Calculated properties

monoclinic HfO2, Lu atom occupying a Hf lattice site neighboring a Lu atom occupying a Hf lattice site, net magnetization 1 μB (q = +1), 0 μB (q = 0) by DFT-HSE06 => total mass-weighted distortion ΔQ (+1/0) 3.56 amu^½ Å, max. atomic displacement, +1/0 0.23 Å
monoclinic O2Zr, Al atom occupying a Zr lattice site neighboring the F interstitial, charge -1, spin 1/2, about C1 symmetry, nucleus: Zr with 7 O at 2.09 to 2.29 Å and 1 F at 2.15 Å, 2.21 Å from the atom with the most spin by DFT-HSE06 (remark: this charge is never the stable one; the isotropic part lacks core polarization) => anisotropic component (A∥ − A_iso)/2 of the ⁹¹Zr hyperfine tensor 0.78 MHz
gallium nitride (GaN), Li atom occupying a Ga lattice site neighboring a Mn atom occupying a Ga lattice site, charge 0, Cs symmetry, local vibrational mode: the highest of 7, mostly of atoms other than the defect's Li by DFT-r2SCAN => isotopic shift in harmonic frequency on replacing ¹⁴N with ¹⁵N at a site 2.21 Å from the defect's Li -16.9 cm⁻¹
the reaction CHC(C)CH(O)CC* → CHC(C)CHO* + C2* on Ir(100) by rev-vdW-DF2 (remark: not checked against measurements) => reaction energy E_rxn, non-interacting separate adsorbates -0.23 eV
tetragonal TiAl3 intermetallic (I4/mmm), migration of the S interstitial, highest-D direction, (001) in-plane by PBEsol + harmonic transition-state theory on rescaled r2SCAN geometries and vibrations (remark: not checked against measurements; one saddle of the network is mostly a move of host atoms, with an assumed prefactor; most of the impurity would be trapped at vacancies, so a measured diffusivity would be lower) => common logarithm of the diffusion constant in m² s⁻¹ at 100 °C -16.4, common logarithm of the diffusion constant in m² s⁻¹ at 400 °C -12.0, common logarithm of the diffusion constant in m² s⁻¹ at 800 °C -9.9, effective activation energy of diffusivity, −kB d(ln D)/d(1/T), at 400 °C 0.74 eV, log10 of the diffusion pre-exponential factor D0 (m²/s) at 400 °C -6.5
β-Si3N4(0001) with surface densities of 6.0 nm⁻² for OH and 6.0 nm⁻² for NH, band of the torsion of CH3 bonded to N (mixed with the skeletal bend at Hf bonded to three N and O; 3 modes per cell) at the reacting site after the step O-H* + Hf(NMe2)4 → O-Hf(NMe2)3* + HNMe2, lateral cell size 1.5 nm² by DFT-PBEsol (remark: not checked against measurements; the product may have lower forms; less sure, as it couples to atoms that were held) => IR band intensity per simulation cell (electric field along the surface normal) 18 km/mol
CH3CH(CH3)OH* dissociation to CH3CH(CH3)O* + H* on Cl/Rh(111) with 6.0 Cl atoms/nm², simulation cell of 1.01 nm² in the surface plane by r2SCAN+rVV10//rev-vdW-DF2 (remark: the same calculation in rev-vdW-DF2 missed its lab check on clean surfaces' barriers; the slab's lower magnetic state isn't used) => barrier height from the adsorbed reactant to the transition state 1.24 eV, ΔEa,app (covered − clean), with gas-phase reference states 0.34 eV
bare tetragonal SrTiO3(001), TiO2-ended, recoil ejection of Sr from the surface, momentum imparted along the outward normal to Sr lying 1.85 Å below the uppermost atom and held to the surface by 12 Sr-O bonds, 1.21 nm² surface cell at 0 K by r2SCAN molecular dynamics (remark: not checked against measurements) => est. post-escape outward K.E. of Sr (recoil energy 21.69 eV) 0.60 eV, est. post-escape outward K.E. of Sr (recoil energy 22.88 eV) 1.70 eV, est. post-escape outward K.E. of Sr (recoil energy 24.4 eV) 3.43 eV
vitreous GeS2, reaction Ge-S + H2 → Ge-H + H-S of one molecule with one Ge-S bond, single reaction site picked for a low TS: breaking bond 2.33 Å, first shell of attacked Ge 4 S, first shell of leaving S 3 Ge, angles to the bond at leaving atom 76° and 81° by r2SCAN on r2SCAN+rVV10 geometries (remark: the same calculation in r2SCAN+rVV10 missed its lab check on reaction energies; a learned potential made the glass) => product-state energy with the free molecule plus empty glass as the zero of energy (negative = more stable) -0.24 eV
amorphous-phase In2O3, 11 O atoms (those within 4 Å of the defect) at interstitial H (charge -1; as H on metal; nearest metals In at 2.0 Å, In at 2.1 Å, In at 2.4 Å, In at 2.8 Å and In at 3.3 Å) by DFT-r2SCAN (remark: not checked against measurements; a learned potential made the glass; usually not the lowest form at this charge; without the cell's charged background, about 0.2 eV higher per unit of positive charge) => mean O 1s ΔBE (initial state, same atoms, defective minus defect-free) -0.06 eV
hexagonal vanadium aluminum carbide (V2AlC) (P63/mmc), In atom occupying a C lattice site by optB86b-vdW on r2SCAN geometries (remark: not checked against measurements) => solution energy of In relative to bulk In and diamond 8.81 eV
Ge, substitutional C neighboring substitutional P, net magnetization 0 μB (q = +1), 1 μB (q = 0) by HISS (remark: a lower electronic state was found; the pair isn't bound at some charges; one vibration describes it poorly; from an extrapolated curve; such values missed their lab check) => Huang–Rhys factor in charge state 0, starting from the geometry of charge state +1 50
perovskite BaZrO3 supercell of 8 formula units with 2 Ba replaced by Gd and another 1 Ba removed, energetically lowest arrangement found, zero-stress geometry, Pmm2, pseudocubic a ≤ b ≤ c (a shortest, c longest) by DFT (LDA) (remark: not checked against measurements; includes local shifts around the defects) => mean polar off-centring of zirconium along the a axis 0.086 Å, site-averaged Zr polar displacement δb 0.000 Å, mean polar displacement Δ_Zr along c 0.000 Å, polarization P from ionic displacements and formal charges 19.7 μC cm⁻²
Au_4/F-TiN(111) (full F layer on the next N sites), minimum-energy piled-up or vertical arrangement by r2SCAN+rVV10 (remark: an idealized termination) => d_min(Au-Au) in the cluster 2.50 Å, nearest-neighbour distance to surface F 2.35 Å, total Bader charge of the cluster 0.02 e, ms of the cluster (Hirshfeld, net) 0.0 Bohr magnetons, cluster–substrate binding energy excluding the relaxation of the detached cluster (positive = bound) 0.87 eV
anatase O2Ti (I41/amd), Pt interstitial, at the energy minimum of the migration path by DFT-PBEsol (remark: not checked against measurements) => lowest principal value of the elastic dipole tensor for q = +2, EF = E_VBM (positive = expansive) 11.6 eV, intermediate principal value of the elastic dipole tensor (positive = expansive) for charge state +2, Fermi level at the VBM 13.6 eV, P_max(q = +2, EF = E_VBM), largest eigenvalue of the elastic dipole tensor (positive = expansion) 13.6 eV
the aqueous cleavage of the In-N bond of InF2(H2O)-NHIn(OH)2(H2O) (a cluster model of InN) by HF2⁻, 3 further explicit waters, etchant at 1 mol/L, a path on which the metal first binds the new group by ωB97M-V/C-PCM//B3LYP-D4 (remark: this method missed its lab check; the metal has fewer neighbors than in many solids, so may react far more easily than its film; the metal may hold too few waters; ωB97M-V's barriers on metals are below measured ones; forms with a further bridge, which can be much lower, were left out) => Gibbs free energy barrier at 25 °C (largest rise from the reactants or any preceding minimum, including off-path minima) 74.4 kJ mol⁻¹, per-bond log10 TST rate (rate in s⁻¹) for 1 M etchant at T = 25 °C -0.2